Crystal  System  Functional  Remark  Result
amorphous Al$_2$O$_3$ with 7.2 OH/nm²  dicarbonyl(methylcyclopentadienyl)(nitrosyl)molybdenum adsorbed on a full inhibitor layer of aniline (bound by aniline + OH* → C6H6N* + H2O; 4.5 per nm²), 1.11 nm² cell  transition-state theory on ωB97M-V//r²SCAN+rVV10  not checked against measurements; one patch of a glass that a learned potential made; the slab has a lower form; with estimated vibrations  log10 of the first-order rate constant for molecular desorption in s⁻¹ at 150 °C 11.2; log10 of the first-order rate constant for molecular desorption in s⁻¹ at 250 °C 12.5
Cl-capped silicon (100)-(2×1) surface, one Cl on each atom of the dimers  AsH3 adsorbed, 1.18 nm² cell  transition-state theory on HSE06-D3(BJ)//r²SCAN+rVV10  not checked against measurements  log10 of the first-order rate constant for molecular desorption in s⁻¹ at 150 °C 12.7; log10 of the first-order rate constant for molecular desorption in s⁻¹ at 250 °C 12.9; log10 of the first-order rate constant for molecular desorption in s⁻¹ at 350 °C 13.0; log10 of the first-order rate constant for molecular desorption in s⁻¹ at 450 °C 13.1